compound	symmetry	case	functional	surface energy per unit area [J/m²]
LaBiSe₄	P4/nmm	(113) surface	r2SCAN+D4	0.5
Nb₂VS₄	Pnnm	(100) surface	DFT (r2SCAN)	1.5